DFT results

[GGA-PBEsol] ZnCoO2 (P-6m2, No. 187): density = 5.845 g/cm³, mean distance to the nearest neighbour = 1.942 Å, lattice constant a = 3.364 Å, lattice constant c = 4.531 Å, mean distance from the Co site to its 5 nearest neighbours = 2.072 Å
[GGA-PBEsol] W2Mo (Fmmm, No. 69): density = 16.44 g/cm³, mean distance to the nearest neighbour = 2.725 Å, lattice constant a = 3.148 Å, lattice constant b = 4.451 Å, lattice constant c = 13.37 Å, mean distance from the Mo site to its 8 nearest neighbours = 2.725 Å
[GGA-PBEsol] Ti4C3N (Pm-3m, No. 221), uniaxial [001] strain of -1.5%: density = 5.204 g/cm³, mean distance to the nearest neighbour = 2.103 Å, shortest distance from C to its first shell of neighbours = 2.103 Å, longest distance from C to its first shell of neighbours = 2.140 Å, mean transverse strain = 0.278 %
[GGA-PBEsol] Mn2AlTaO6 (Fm-3m) (remark: not the ground state): density = 6.309 g/cm³, mean distance to the nearest neighbour = 2.020 Å, lattice constant a = 7.581 Å, mean distance from the Mn site to its 12 nearest neighbours = 2.681 Å